Computed values

When interstitial H in amorphous InGaZnO4 of low density (4.75 g/cm³) is calculated with HSE06 hybrid DFT (remark: a learned potential made the glass; not checked against measurements; the RPA puts such levels lower in energy), the standard deviation over sites of the (+1/-1) transition level (only hydride configurations counted for charge -1) is 0.18 eV.

When N on O's site in amorphous In-Ga-Zn oxide (In:Ga:Zn = 1:4:1) is calculated with DD-PBE0 (remark: a learned potential made the glass; not checked against measurements, and a related check on crystals missed; a single hole may be bound too weakly), the σ[ε(+1/0)], site-to-site is 0.39 eV, the σ[ε(0/-1)], site-to-site is 0.43 eV, the σ[ε(+1/0) − E_V] over sites is 0.35 eV and the σ[ε(0/-1) − E_V] over sites is 0.38 eV.

When a substitutional chlorine impurity (Cl_O) in an amorphous oxide of In and Ga in the atomic ratio 1:2 is calculated with HSE06 (relaxed in HSE06) (remark: a learned potential made the glass; not checked against measurements; some of its traps are shallow in r2SCAN, and may ionise in a larger cell), the σ[ε(+1/-1)], site-to-site is 0.22 eV.

When oxygen interstitial (O_i) in amorphous In-Ga oxide with In:Ga = 3:1 is calculated with DD-PBE0 (remark: a learned potential made the glass; not checked against measurements, and a related check on crystals missed), the σ[ε(0/-2)], site-to-site is 0.15 eV and the σ[ε(0/-2) − E_V] over sites is 0.12 eV.

We ran DD-PBE0 on hydrogen interstitial (H_i) in amorphous Ga-Zn oxide with Ga:Zn = 1:2 (remark: a learned potential made the glass; not checked against measurements; some of its traps are shallow in r2SCAN, and may ionise in a larger cell) and found that its σ[ε(+1/-1)], site-to-site is 0.16 eV and its standard deviation of the (+1/-1) charge transition level over sites, after any downhill hop in each charge state is 0.17 eV.

We ran r2SCAN meta-GGA on N on O's site in amorphous In-Ga-Zn oxide (In:Ga:Zn = 5:1:6) (remark: a learned potential made the glass; not checked against measurements, and a related check on crystals missed; a single hole may be bound too weakly) and found that its σ[ε(+1/0)], site-to-site is 0.43 eV, its σ[ε(0/-1)], site-to-site is 0.31 eV, its σ[ε(+1/0) − E_V] over sites is 0.43 eV and its σ[ε(0/-1) − E_V] over sites is 0.32 eV.

We ran HSE06 hybrid DFT on Cl on O's site in amorphous In-Zn oxide (In:Zn = 5:1) (remark: a learned potential made the glass; not checked against measurements; some sites trap no further electrons; some of its traps are shallow in r2SCAN, and may ionise in a larger cell) and found that its σ[ε(+1/-1)], site-to-site is 0.23 eV.

We ran HSE06 hybrid DFT on N on O's site in amorphous In-Ga-Zn oxide (In:Ga:Zn = 1:2:1) (remark: a learned potential made the glass; not checked against measurements, and a related check on crystals missed; a single hole may be bound too weakly) and found that its σ[ε(+1/0)], site-to-site is 0.55 eV, its σ[ε(0/-1)], site-to-site is 0.38 eV, its σ[ε(+1/0) − E_V] over sites is 0.54 eV and its σ[ε(0/-1) − E_V] over sites is 0.40 eV.

We ran DD-PBE0 on interstitial H in amorphous In-Ga-Zn oxide (In:Ga:Zn = 1:1:4) (remark: a learned potential made the glass; not checked against measurements) and found that its standard deviation over sites of the (+1/-1) transition level (only hydride configurations counted for charge -1) is 0.16 eV.

When a substitutional fluorine impurity (F_O) in an amorphous oxide of In and Ga in the atomic ratio 2:1 is calculated with HISS (remark: a learned potential made the glass; not checked against measurements; some of its traps are shallow in r2SCAN, and may ionise in a larger cell), the σ[ε(+1/-1)], site-to-site is 0.40 eV.

When a substitutional nitrogen impurity (N_O) in an amorphous oxide of In and Ga in the atomic ratio 1:1 is calculated with DD-PBE0 (remark: a learned potential made the glass; not checked against measurements, and a related check on crystals missed; a single hole may be bound too weakly), the σ[ε(+1/0)], site-to-site is 0.57 eV, the σ[ε(0/-1)], site-to-site is 0.36 eV, the σ[ε(+1/0) − E_V] over sites is 0.60 eV and the σ[ε(0/-1) − E_V] over sites is 0.34 eV.

When substitutional Cl at the O site in a-InGaZnO with In:Ga:Zn = 1:1:2 is calculated with DD-PBE0 (remark: a learned potential made the glass; not checked against measurements; some of its traps are shallow in r2SCAN, and may ionise in a larger cell), the σ[ε(+1/-1)], site-to-site is 0.46 eV.

When an O vacancy holding two H in amorphous In-Zn oxide (In:Zn = 2:1) is calculated with HISS (remark: a learned potential made the glass; not checked against measurements), the σ[ε(+2/0)], site-to-site is 0.15 eV and the standard deviation of the (+2/0) charge transition level over sites, after any downhill hop in each charge state is 0.19 eV.

We ran HSE06 (relaxed in HSE06) on H_O (one H on an O site) in amorphous In-Ga-Zn oxide with In:Ga:Zn = 2:1:3 (remark: a learned potential made the glass; not checked against measurements; the RPA puts such levels lower in energy; leaves out sites that trap nothing; some of its traps are shallow in r2SCAN, and may ionise in a larger cell) and found that its σ[ε(+1/-1)], site-to-site is 0.27 eV.

We ran HSE06 hybrid DFT on H_i in a-In-Ga-Zn-O (In:Ga:Zn = 4:2:3) (remark: a learned potential made the glass; not checked against measurements; the RPA puts such levels lower in energy) and found that its standard deviation over sites of the (+1/-1) transition level (only hydride configurations counted for charge -1) is 0.21 eV.

When interstitial H in amorphous In-Ga oxide (In:Ga = 1:5) is calculated with HSE06 hybrid DFT (remark: a learned potential made the glass; not checked against measurements; the RPA puts such levels lower in energy), the standard deviation over sites of the (+1/-1) transition level (only hydride configurations counted for charge -1) is 0.19 eV.

When substitutional Cl at the O site in a-InGaZnO with In:Ga:Zn = 1:3:6 is calculated with HSE06 hybrid DFT (remark: a learned potential made the glass; not checked against measurements; some of its traps are shallow in r2SCAN, and may ionise in a larger cell), the σ[ε(+1/-1)], site-to-site is 0.43 eV.

When substitutional F at the O site in a-InGaZnO with In:Ga:Zn = 3:2:1 is calculated with HSE06 hybrid DFT (remark: a learned potential made the glass; not checked against measurements; some of its traps are shallow in r2SCAN, and may ionise in a larger cell), the σ[ε(+1/-1)], site-to-site is 0.29 eV.

We ran HISS on F on O's site in amorphous In-Ga-Zn oxide (In:Ga:Zn = 3:1:2) (remark: a learned potential made the glass; not checked against measurements; some sites trap no further electrons; some of its traps are shallow in r2SCAN, and may ionise in a larger cell) and found that its σ[ε(+1/-1)], site-to-site is 0.38 eV.

When Cl on O's site in amorphous In-Ga-Zn oxide (In:Ga:Zn = 2:1:1) is calculated with HSE06 hybrid DFT (remark: a learned potential made the glass; not checked against measurements; some of its traps are shallow in r2SCAN, and may ionise in a larger cell), the σ[ε(+1/-1)], site-to-site is 0.36 eV.

When hydrogen interstitial (H_i) in amorphous Ga-Zn oxide with Ga:Zn = 5:1 is calculated with HSE06 hybrid DFT (remark: a learned potential made the glass; not checked against measurements; the RPA puts such levels lower in energy; some of its traps are shallow in r2SCAN, and may ionise in a larger cell), the σ[ε(+1/-1)], site-to-site is 0.17 eV and the standard deviation of the (+1/-1) charge transition level over sites, after any downhill hop in each charge state is 0.17 eV.

When a single H trapped at an O vacancy in amorphous Ga–Zn–O with an Ga:Zn cation ratio of 2:1 is calculated with HISS (remark: a learned potential made the glass; not checked against measurements; some of its traps are shallow in r2SCAN, and may ionise in a larger cell), the σ[ε(+1/-1)], site-to-site is 0.31 eV and the standard deviation of the (+1/-1) charge transition level over sites, after any downhill hop in each charge state is 0.29 eV.

We ran HISS on N on O's site in amorphous In-Zn oxide (In:Zn = 1:2) (remark: a learned potential made the glass; not checked against measurements, and a related check on crystals missed) and found that its σ[ε(+1/-1)], site-to-site is 0.21 eV and its σ[ε(+1/-1) − E_V] over sites is 0.24 eV.

When H_i in a-In-Ga-Zn-O (In:Ga:Zn = 5:1:3) is calculated with HISS (remark: a learned potential made the glass; not checked against measurements; some of its traps are shallow in r2SCAN, and may ionise in a larger cell), the σ[ε(+1/-1)], site-to-site is 0.23 eV and the standard deviation of the (+1/-1) charge transition level over sites, after any downhill hop in each charge state is 0.23 eV.

When a single H trapped at an O vacancy in amorphous Ga–Zn–O with an Ga:Zn cation ratio of 1:1 is calculated with HISS (remark: a learned potential made the glass; not checked against measurements; some of its traps are shallow in r2SCAN, and may ionise in a larger cell), the σ[ε(+1/-1)], site-to-site is 0.29 eV and the standard deviation of the (+1/-1) charge transition level over sites, after any downhill hop in each charge state is 0.28 eV.

When H_i in a-In-Ga-Zn-O (In:Ga:Zn = 2:1:2) is calculated with HSE06 hybrid DFT (remark: a learned potential made the glass; not checked against measurements; the RPA puts such levels lower in energy), the standard deviation over sites of the (+1/-1) transition level (only hydride configurations counted for charge -1) is 0.18 eV.